Computed values

crystal	case	functional	remark	adsorption energy difference from the bare surface (positive if weaker) [eV]
CH3O on acac-precovered Rh(211) (1.7 acac/nm²)	1.78 nm² cell, acac: acetylacetonate	rev-vdW-DF2	this method missed its lab check on clean surfaces; the clean surface's cell may differ in width	0.00
Mo(CH2CHCH2)Cp(CO)2 adsorbed on Mo(110) precovered with 9.1 CO per nm²	in-plane cell area 1.75 nm²	optB88-vdW//rev-vdW-DF2	the same calculation in rev-vdW-DF2 missed its lab check on clean surfaces; it may split as it lands	2.09
CH3CHI on Ru(0001) precovered with C6H10 (2,3-dimethylbutadiene) at 1.3 per nm²	1.59 nm² cell, dmbd: 2,3-dimethylbutadiene	rev-vdW-DF2	this method missed its lab check on clean surfaces; the clean surface's cell may differ in width	0.10